First-principles data

rhombohedral LAO in #167, Zn_Al defect, 1 in 14
functional: DFT-PBEsol
net spin moment of the cell: 1 μB
largest spin moment on one atom: 0.116 μB

MgMn2Pd5 in #12, Ag_Pd defect (next to 2 Mg, 4 Mn and 6 Pd), 1 in 20
functional: r2SCAN+rVV10
remark: doubtful: it includes the strain energy of another functional's geometry
substitution energy: 0.75 eV

Ca6Sn2O in #225, V_O[0] defect, 36-atom cell, from the pure elements
functional: SevenNet-0 (machine-learned potential)
defect formation energy: 6.79 eV

Hf5Mn4Ru in P4/mmm
functional: DFT-PBEsol
transverse speed of sound in a polycrystal: 2.401 km/s
elastic Debye temperature: 320.8 K

ordered Mg0.4Zn0.6S in #5
functional: DFT-HSE06
bulk modulus: 68 GPa

La2SnO5 in #55
functional: DFT-HSE06
theoretical band gap: 3.85 eV

Ra2MgSb2 in #72, Sb_i[0] defect, 30-atom cell, from the pure elements
functional: DFT-r2SCAN
defect formation energy: 2.01 eV

U2PtC2 in #139, La_U defect, 1 in 10
functional: DFT-HSE06
density of states within about 0.4 eV of the Fermi level: 0.285 states/eV per atom
spin polarisation near the Fermi level: 20.10 %
net spin moment of the cell: 14.51 μB
largest spin moment on one atom: 1.504 μB

SrCa3Se4 in Pm-3m
functional: HSEsol
remark: doubtful: it includes the strain energy of another functional's geometry
energy of mixing from SrSe and CaSe in the Fm-3m structure: 21.68 meV/atom

L12 TiCo3 in #221, Li_Co defect, 1 in 24
functional: DFT-r2SCAN
remark: doubtful
lattice constant a: 3.592 Å
mean distance from the doped site to its 12 nearest neighbours: 2.582 Å
change in volume per atom: 0.503 %

ordered ZnS0.25Se0.75 in #156, V_Se[0] defect (site 3 of 3), 32-atom cell
functional: DFT (LDA)
theoretical widest gap near the Fermi level: 1.250 eV
theoretical gap between filled and empty levels: 1.250 eV

V3Mo5N8 in #164, Vac_Mo[0] defect (site 2 of 3), 32-atom cell, from the pure elements
functional: r2SCAN+SOC
defect formation energy: 1.04 eV

SrRhGa6 in #123, V_Ga[0] defect (5-fold site), 32-atom cell, from the pure elements
functional: r2SCAN+SOC
defect formation energy: 1.31 eV

La2PdNiCu in #11, (010)-oriented surface, 14.5 Å film
functional: DFT-PBEsol
work function: 3.13 eV

AuPO4 (gold(III) phosphate) in #15, Ge_Au defect, 1 in 6
functional: r2SCAN+rVV10
net spin moment of the cell: 1 μB
largest spin moment on one atom: 0.581 μB

NbFeGe in #62, (010)-oriented surface, 7.6 Å film
functional: HSE12s
density of states within about 0.2 eV of the Fermi level: 0.319 states/eV per atom
spin polarisation near the Fermi level: -9.25 %
largest spin moment on one atom: 3.471 μB